compound & symmetry & method & remark & result \\
\hline
CeRuIn₅ & No. 123 & r2SCAN meta-GGA & - & ħω_p 3.24 eV; v_F,rms 4.65 ×10⁵ m/s; product of electrical resistivity ρ and carrier mean free path λ 23.1 ×10⁻¹⁶ Ω m²; lowest free-carrier plasma energy 3.04 eV; Drude plasma energy (maximum over directions) 3.34 eV; product of bulk resistivity and mean free path (ρ_0λ) along the optimal axis 21.6 ×10⁻¹⁶ Ω m² \\
Ba2HfAs3 & Cmcm & r2SCAN+rVV10 & - & position of the reflectivity dip 510 nm; reflectivity at the dip 30 % \\
CaLaBi & No. 139 & r2SCAN+rVV10 & metallic, and in good metals electrons carry most of the heat & ratio of bulk modulus to shear modulus 1.40; longitudinal elastic wave velocity (v_l) 3.39 km/s; transverse sound velocity 2.05 km/s; mean sound velocity v_m 2.27 km/s; θ_D 211 K; κ_L,min 0.41 W/(m·K) \\
MgIn4SnSe8 & R3m & r2SCAN+rVV10 & - & elastic modulus c11 83.2 GPa; elastic modulus c12 46.2 GPa; elastic modulus c13 41.2 GPa; elastic modulus c33 77.2 GPa; elastic modulus c44 11.2 GPa; elastic modulus c14 8.5 GPa \\